Relaxed structures from a DFT study of interstitial H at the In core of the perfect 60° dislocation in InP (F-43m)

They can include metastable forms and reference structures, such as a clean host or a free molecule. Learned potentials proposed many of the starting structures, and made any amorphous part.

The defect in the dipole's cell (HIn288P288, net moment 1 μB), relaxed in r2SCAN:
577
Lattice="19.6787 -20.5315 -0.9592 23.5939 20.5315 0.4259 0 0 16.707" pbc="T T T"
P 25.763 -0.457 -0.335
P 23.931 -3.841 -0.061
In 19.049 -2.97 -0.066
In 26.34 -2.975 -0.057
P 16.708 -3.876 0.041
P 21.709 -7.251 0.125
P 29.085 -7.186 0.137
In 24.114 -6.401 0.091
P 31.565 -3.561 0.081
P 21.51 -17.527 0.211
In 23.969 -16.652 0.204
P 24.133 -14.085 0.225
In 26.58 -13.253 0.23
P 26.639 -10.666 0.192
In 21.774 -9.811 0.201
In 29.074 -9.799 0.217
In 16.904 -6.413 0.209
In 31.51 -6.216 0.188
P 11.416 -0.623 0.239
In 16.797 -16.676 0.269
P 16.944 -14.122 0.34
In 19.339 -13.235 0.264
P 19.375 -10.68 0.263
In 14.62 -9.84 0.4
P 14.548 -7.312 0.412
In 34.185 -2.874 0.393
P 12.242 -10.705 0.54
In 12.058 -3.076 0.457
In 9.822 -6.606 0.646
P 42.138 -0.464 0.58
P 34.935 -0.382 0.621
In 37.423 0.445 0.589
P 7.406 -7.319 0.773
P 9.798 -4.119 0.804
P 37.991 2.959 0.769
In 5.349 -2.926 0.934
In 35.854 7.312 0.893
In 33.449 4.071 0.95
P 33.438 6.578 1.011
P 6.034 -0.441 1.142
In 1.315 0.472 1.105
P 31.085 3.223 1.141
In 31.012 10.697 1.118
In 8.567 0.391 1.165
P 9.209 2.905 1.195
In 28.643 7.388 1.217
P 28.609 9.907 1.232
In 11.791 3.61 1.278
P 11.77 6.258 1.256
P 26.303 6.434 1.326
In 14.184 7.212 1.321
P 14.204 9.829 1.256
P 21.482 9.815 1.347
In 16.64 10.675 1.323
In 23.88 10.695 1.317
P 16.72 13.26 1.319
P 23.946 13.252 1.349
In 26.338 14.158 1.306
P 16.855 2.958 1.446
In 26.433 3.889 1.389
P 19.113 6.391 1.386
In 21.517 7.252 1.379
In 19.167 14.095 1.365
P 19.394 16.657 1.427
P 26.537 16.707 1.397
In 21.852 17.548 1.435
P 14.919 -0.551 1.467
P 24.096 2.964 1.487
In 19.262 3.826 1.478
In 17.261 0.407 1.632
P 22.156 -0.46 1.725
P 29.312 -0.414 1.716
In 24.519 0.431 1.713
P 20.278 -3.846 2.043
In 22.66 -2.985 2.002
In 31.399 0.88 2.027
P 27.675 -3.798 2.067
In 15.497 -3 2.111
In 30.115 -2.888 2.111
P 25.37 -7.239 2.192
In 20.484 -6.396 2.207
In 27.792 -6.375 2.207
P 17.928 -17.566 2.347
In 20.348 -16.654 2.303
P 20.518 -14.096 2.346
In 22.936 -13.227 2.313
P 22.987 -10.661 2.291
P 30.273 -10.721 2.317
In 25.409 -9.813 2.273
P 18.106 -7.271 2.297
P 32.724 -7.158 2.298
In 15.8 -13.229 2.439
In 18.186 -9.817 2.355
In 35.196 -6.383 2.442
P 15.804 -10.691 2.477
In 13.358 -6.473 2.513
P 13.218 -3.953 2.523
P 35.384 -3.802 2.483
In 11.046 -9.901 2.644
In 37.9 -2.987 2.557
P 11.011 -7.394 2.716
P 38.546 -0.477 2.664
In 41.002 0.437 2.663
In 34.033 0.682 2.794
In 6.279 -6.432 2.88
In 8.768 -3.168 2.921
In 36.943 3.925 2.872
P 6.366 -3.898 3.004
P 34.553 3.162 3.018
P 37.008 6.452 2.967
In 32.254 7.382 3.116
P 2.442 -0.422 3.189
In 4.912 0.47 3.225
In 29.908 4.075 3.232
P 32.215 9.894 3.187
P 9.519 -0.726 3.285
P 5.473 3 3.25
In 7.985 3.802 3.278
P 8.1 6.387 3.282
P 29.859 6.581 3.284
In 10.565 7.19 3.331
In 13 10.748 3.329
In 27.437 10.739 3.335
In 13.553 0.261 3.43
P 13.134 2.844 3.389
P 15.447 6.372 3.426
In 25.108 7.287 3.418
P 17.857 9.812 3.417
P 25.062 9.837 3.403
In 20.277 10.668 3.434
P 27.474 13.275 3.385
In 22.774 14.116 3.444
P 27.643 3.019 3.477
In 15.55 3.784 3.502
P 22.731 6.399 3.474
In 17.87 7.235 3.464
P 20.358 13.234 3.45
P 23.002 16.673 3.517
In 25.423 17.597 3.495
P 20.513 2.97 3.589
In 22.892 3.844 3.564
P 18.54 -0.453 3.765
P 25.754 -0.468 3.838
In 20.913 0.427 3.78
In 28.068 0.504 3.765
P 23.93 -3.843 4.116
In 19.049 -2.97 4.111
In 26.341 -2.986 4.12
P 16.708 -3.876 4.218
P 21.708 -7.251 4.302
P 29.086 -7.187 4.313
In 24.114 -6.404 4.268
P 31.572 -3.567 4.261
P 21.509 -17.526 4.387
In 16.805 -16.673 4.445
In 23.969 -16.652 4.38
P 24.133 -14.084 4.401
In 26.58 -13.253 4.406
In 19.341 -13.234 4.44
P 19.375 -10.679 4.439
P 26.638 -10.666 4.369
In 21.774 -9.811 4.378
In 29.074 -9.801 4.393
In 16.904 -6.413 4.385
In 31.513 -6.224 4.364
P 11.415 -0.625 4.415
P 16.946 -14.12 4.516
In 14.62 -9.841 4.577
P 14.548 -7.312 4.588
In 12.057 -3.078 4.633
In 34.198 -2.895 4.567
P 12.241 -10.705 4.716
P 42.133 -0.461 4.744
In 9.821 -6.609 4.822
P 35.015 -0.42 4.825
In 37.479 0.442 4.769
P 7.405 -7.324 4.949
P 38 2.962 4.947
P 9.797 -4.121 4.981
In 5.35 -2.925 5.111
In 33.446 4.072 5.127
In 35.854 7.312 5.069
P 33.438 6.577 5.189
P 6.035 -0.441 5.318
In 8.567 0.391 5.342
In 1.313 0.473 5.277
P 31.086 3.201 5.3
In 31.011 10.692 5.291
P 9.209 2.905 5.371
P 11.769 6.257 5.432
In 28.659 7.354 5.393
P 14.204 9.827 5.431
P 28.615 9.88 5.407
In 11.791 3.61 5.455
P 26.31 6.425 5.502
In 14.184 7.21 5.497
P 21.479 9.816 5.524
In 16.64 10.673 5.499
In 23.876 10.697 5.495
P 16.72 13.258 5.492
P 23.944 13.255 5.527
In 19.166 14.095 5.539
In 26.336 14.164 5.482
P 14.917 -0.552 5.644
P 16.852 2.958 5.623
In 26.454 3.88 5.565
P 19.11 6.392 5.563
In 21.513 7.254 5.556
P 19.394 16.66 5.601
P 26.536 16.711 5.573
In 21.853 17.55 5.611
P 24.112 2.964 5.664
In 19.259 3.826 5.656
In 17.258 0.407 5.809
P 22.163 -0.458 5.903
P 29.318 -0.424 5.887
In 24.529 0.43 5.896
P 20.279 -3.845 6.219
P 27.674 -3.804 6.246
In 22.661 -2.985 6.179
In 31.429 0.843 6.155
In 15.497 -3.001 6.287
In 30.114 -2.898 6.286
In 25.409 -9.815 6.45
P 25.37 -7.241 6.368
In 20.485 -6.395 6.384
In 27.792 -6.381 6.384
P 17.931 -17.562 6.527
In 20.352 -16.652 6.482
P 20.519 -14.094 6.523
In 22.937 -13.226 6.49
P 22.987 -10.661 6.467
P 30.272 -10.723 6.494
In 18.186 -9.816 6.532
P 18.106 -7.27 6.474
P 32.725 -7.165 6.475
In 15.803 -13.228 6.615
In 35.197 -6.397 6.619
P 15.804 -10.69 6.654
In 13.358 -6.474 6.69
P 13.217 -3.954 6.7
P 35.387 -3.818 6.661
In 37.904 -2.998 6.736
In 11.045 -9.902 6.821
P 38.581 -0.491 6.843
In 41.032 0.439 6.844
P 11.01 -7.395 6.893
In 34.054 0.681 6.94
In 36.945 3.93 7.045
In 6.279 -6.433 7.054
In 8.768 -3.168 7.097
P 37.009 6.455 7.144
P 6.366 -3.899 7.18
P 34.556 3.16 7.193
In 32.253 7.383 7.292
P 2.44 -0.42 7.363
In 4.911 0.47 7.4
P 5.473 3 7.426
In 29.933 4.024 7.427
P 32.213 9.894 7.363
P 9.519 -0.726 7.461
In 7.985 3.801 7.455
P 8.099 6.386 7.459
P 29.872 6.54 7.466
In 10.565 7.188 7.508
In 13 10.742 7.505
In 27.436 10.74 7.499
In 13.553 0.261 7.607
P 13.133 2.844 7.566
P 15.446 6.372 7.603
P 22.73 6.399 7.647
In 17.869 7.235 7.641
In 25.108 7.283 7.59
P 17.856 9.812 7.594
P 25.062 9.834 7.576
In 20.275 10.669 7.612
P 20.356 13.235 7.626
P 27.473 13.276 7.557
In 22.773 14.118 7.621
P 27.654 3.002 7.659
In 15.549 3.784 7.679
In 22.895 3.844 7.737
P 23.002 16.675 7.692
In 25.423 17.598 7.672
P 20.514 2.971 7.762
P 18.538 -0.454 7.939
P 25.769 -0.469 8.019
In 20.91 0.427 7.953
In 28.093 0.488 7.952
P 23.931 -3.844 8.293
In 19.049 -2.97 8.288
In 26.342 -2.99 8.301
In 24.114 -6.404 8.445
P 16.708 -3.875 8.394
P 31.565 -3.583 8.438
P 26.638 -10.667 8.546
P 21.708 -7.251 8.479
P 29.083 -7.191 8.491
In 31.511 -6.237 8.542
P 21.512 -17.525 8.564
In 16.806 -16.67 8.626
In 23.971 -16.651 8.558
P 24.133 -14.085 8.578
In 26.58 -13.254 8.583
In 19.342 -13.233 8.618
P 19.375 -10.678 8.616
In 21.775 -9.811 8.555
In 29.073 -9.804 8.57
In 16.905 -6.412 8.562
P 11.415 -0.625 8.593
P 16.946 -14.118 8.693
In 34.183 -2.939 8.744
In 14.622 -9.838 8.754
P 14.548 -7.311 8.765
In 12.057 -3.078 8.81
P 12.242 -10.701 8.894
P 35.049 -0.461 8.945
P 42.145 -0.463 8.928
In 37.531 0.45 8.94
In 9.821 -6.608 8.999
P 7.405 -7.322 9.125
P 37.994 2.973 9.128
P 9.797 -4.12 9.157
In 35.859 7.317 9.248
In 5.349 -2.925 9.287
In 33.461 4.093 9.295
P 33.441 6.593 9.368
P 6.032 -0.44 9.495
In 8.565 0.391 9.518
In 1.321 0.474 9.457
P 9.208 2.904 9.548
P 31.113 3.216 9.544
In 28.649 7.368 9.548
In 31.01 10.695 9.468
In 11.791 3.609 9.632
P 11.768 6.257 9.61
P 14.203 9.827 9.611
P 28.612 9.89 9.572
In 26.455 3.875 9.741
P 19.111 6.392 9.739
P 26.308 6.421 9.672
In 14.183 7.21 9.675
In 21.514 7.254 9.733
P 21.48 9.816 9.7
In 16.639 10.67 9.678
In 23.878 10.697 9.669
P 16.72 13.255 9.674
P 23.944 13.255 9.702
In 19.166 14.092 9.718
In 26.337 14.161 9.657
P 26.535 16.71 9.75
P 14.918 -0.551 9.82
P 16.853 2.959 9.799
P 24.109 2.963 9.835
In 19.26 3.827 9.831
P 19.398 16.656 9.779
In 21.856 17.55 9.789
In 17.259 0.407 9.986
P 22.157 -0.461 10.074
P 29.351 -0.433 10.072
In 24.52 0.429 10.066
In 31.477 0.829 10.301
P 20.278 -3.846 10.396
P 27.675 -3.804 10.426
In 22.66 -2.986 10.356
P 25.369 -7.242 10.546
In 15.497 -2.999 10.464
In 30.119 -2.91 10.472
P 22.987 -10.662 10.645
In 25.409 -9.815 10.627
In 20.484 -6.396 10.561
In 27.792 -6.381 10.564
P 17.933 -17.563 10.704
In 20.353 -16.652 10.659
P 20.519 -14.095 10.701
In 22.937 -13.227 10.667
P 30.272 -10.722 10.672
In 18.186 -9.817 10.709
P 18.106 -7.271 10.651
P 32.723 -7.162 10.658
In 15.802 -13.229 10.794
P 15.803 -10.691 10.831
In 35.197 -6.397 10.8
P 35.39 -3.817 10.841
In 13.359 -6.471 10.867
P 13.218 -3.952 10.877
In 37.907 -2.993 10.91
In 11.046 -9.898 10.999
P 38.584 -0.489 11.031
In 41.033 0.438 11.023
P 11.011 -7.392 11.069
In 34.283 0.698 11.071
In 6.279 -6.433 11.231
In 36.942 3.927 11.239
In 8.769 -3.168 11.274
P 37.006 6.453 11.323
P 6.367 -3.898 11.356
P 34.527 3.19 11.386
P 2.441 -0.421 11.545
In 32.247 7.39 11.474
P 32.215 9.901 11.54
P 9.519 -0.726 11.638
In 4.911 0.47 11.58
P 5.473 3 11.604
In 7.985 3.801 11.632
In 29.907 4.089 11.627
P 8.099 6.387 11.636
P 29.851 6.595 11.629
P 13.134 2.844 11.743
In 10.565 7.188 11.686
In 12.999 10.744 11.685
In 27.438 10.736 11.675
P 27.474 13.274 11.732
In 13.554 0.262 11.784
P 27.653 2.997 11.827
P 15.447 6.372 11.78
P 22.733 6.398 11.823
In 17.87 7.236 11.819
In 25.111 7.284 11.764
P 17.857 9.813 11.773
P 25.063 9.834 11.751
In 20.277 10.668 11.789
P 20.357 13.235 11.805
In 22.774 14.117 11.799
In 25.423 17.597 11.85
P 20.515 2.97 11.938
In 15.55 3.785 11.856
In 22.895 3.842 11.911
P 23.001 16.675 11.872
P 18.541 -0.453 12.117
In 20.914 0.427 12.131
In 28.08 0.473 12.123
P 25.75 -0.471 12.182
H 31.825 0.531 12.225
P 23.928 -3.846 12.47
In 19.049 -2.969 12.464
In 26.339 -2.987 12.479
In 24.112 -6.405 12.623
P 16.708 -3.875 12.571
P 31.574 -3.562 12.621
P 21.511 -17.527 12.742
In 23.97 -16.652 12.735
P 26.639 -10.666 12.723
In 21.774 -9.812 12.732
In 29.074 -9.8 12.748
P 21.707 -7.252 12.655
P 29.086 -7.186 12.669
In 16.906 -6.411 12.739
In 31.512 -6.219 12.723
In 16.803 -16.673 12.801
P 24.133 -14.085 12.755
In 26.58 -13.253 12.76
In 19.341 -13.234 12.795
P 19.374 -10.679 12.793
P 11.415 -0.624 12.769
P 16.945 -14.12 12.871
In 14.623 -9.837 12.932
P 14.549 -7.309 12.942
In 34.205 -2.887 12.915
In 12.057 -3.076 12.987
P 12.244 -10.697 13.071
P 42.135 -0.462 13.113
In 37.507 0.432 13.134
In 9.822 -6.607 13.176
P 35.041 -0.418 13.172
P 7.406 -7.32 13.302
P 9.798 -4.119 13.334
P 37.998 2.958 13.305
In 35.858 7.321 13.429
In 5.35 -2.926 13.464
In 33.42 4.099 13.524
P 33.441 6.601 13.545
In 1.315 0.472 13.637
In 31.011 10.697 13.647
P 6.034 -0.441 13.673
In 8.567 0.391 13.695
P 9.209 2.905 13.725
P 31.047 3.311 13.72
In 28.65 7.374 13.74
In 11.792 3.61 13.809
P 11.77 6.258 13.787
P 26.308 6.425 13.848
P 14.204 9.828 13.788
P 28.611 9.897 13.755
In 23.88 10.696 13.845
In 26.338 14.16 13.833
In 26.45 3.878 13.902
P 19.112 6.392 13.916
In 14.184 7.211 13.852
In 21.516 7.253 13.908
P 21.482 9.815 13.876
In 16.64 10.673 13.856
P 16.72 13.259 13.854
P 23.945 13.253 13.879
In 19.166 14.095 13.896
P 26.537 16.709 13.926
P 14.919 -0.551 13.997
P 16.854 2.959 13.976
P 24.107 2.962 14.011
In 19.261 3.826 14.007
P 19.393 16.66 13.959
In 21.852 17.55 13.967
In 31.436 0.841 14.098
In 17.26 0.407 14.162
In 24.529 0.428 14.246
P 22.162 -0.459 14.253
P 29.289 -0.407 14.261
In 22.66 -2.985 14.533
P 20.279 -3.845 14.573
P 27.674 -3.8 14.601
In 15.498 -2.999 14.641
In 30.108 -2.866 14.638
P 25.37 -7.241 14.722
In 20.484 -6.396 14.738
In 27.791 -6.375 14.74
In 20.35 -16.653 14.835
In 22.936 -13.227 14.844
P 22.987 -10.662 14.821
P 30.273 -10.72 14.849
In 25.408 -9.814 14.804
P 18.106 -7.271 14.828
P 32.724 -7.158 14.833
P 17.929 -17.565 14.88
P 20.518 -14.096 14.877
In 18.185 -9.817 14.886
In 15.799 -13.231 14.97
P 15.803 -10.693 15.008
In 13.359 -6.471 15.044
In 35.194 -6.381 14.977
P 35.379 -3.801 15.023
P 13.218 -3.951 15.054
In 37.897 -2.993 15.091
In 11.046 -9.898 15.177
P 11.012 -7.391 15.247
P 38.564 -0.488 15.228
In 41.015 0.437 15.209
In 33.937 0.673 15.254
In 6.28 -6.432 15.409
In 36.928 3.919 15.405
P 6.367 -3.898 15.534
In 8.769 -3.167 15.451
P 34.543 3.14 15.549
P 37.006 6.447 15.497
P 2.441 -0.423 15.721
In 32.246 7.39 15.654
P 32.215 9.902 15.719
P 9.52 -0.725 15.815
In 4.912 0.469 15.756
P 5.473 2.999 15.781
In 7.985 3.802 15.809
In 29.883 4.095 15.809
P 8.1 6.387 15.813
P 29.848 6.602 15.828
P 13.135 2.845 15.92
In 10.565 7.19 15.862
In 25.11 7.283 15.94
P 17.858 9.812 15.95
P 25.063 9.834 15.928
In 12.999 10.748 15.861
In 27.437 10.741 15.855
P 27.474 13.277 15.911
In 13.555 0.262 15.961
P 27.626 3.029 16.016
In 15.551 3.785 16.033
P 15.448 6.372 15.957
P 22.732 6.398 16
In 17.871 7.235 15.995
In 20.278 10.668 15.965
P 20.358 13.234 15.981
In 22.775 14.116 15.975
P 23.002 16.673 16.047
In 25.424 17.595 16.026
P 20.514 2.97 16.115
In 22.894 3.843 16.086
P 18.54 -0.454 16.293
In 20.913 0.426 16.306
In 28.083 0.523 16.298
